Formula; System; Method; Remark; Result
α-cristobalite SiO2(101) surface with 4.9 single silanols/nm²; "etch step (*O)3Sn(OH) + HCl(g) → (*O)3SnCl + H2O(g) (HCl replacing OH; Sn in place of the reacting Si atom), 1.63 nm² supercell"; r²SCAN+rVV10; "this method missed its lab check on barriers; a higher saddle may lie on the way; the saddle covers only a later part of the step"; "E_act (measured from the beginning of the reaction pathway) 0.28 eV; transition-state energy relative to the separated reactants -0.94 eV; overall reaction barrier, taken as the greatest climb from any state to a later one on the energy profile including desorption 0.70 eV"
clean Si(001)-2×1; reaction NH3(g) → NH2* + H* (dissociative adsorption) at the two atoms of one dimer (bare Si and bare Si), 2.36 nm² cell; rev-vdW-DF2//r²SCAN+rVV10; r2SCAN+rVV10 missed its lab check on barriers; "E_a from the adsorbed state 0.96 eV; transition-state energy relative to the separated reactants -0.52 eV; reverse barrier 1.58 eV"